With AM05+SOC, we obtain for HfMoSb [I4/mmm] (remark: doubtful: it includes the strain energy of another functional's geometry) a heat of formation of -0.3 eV/atom.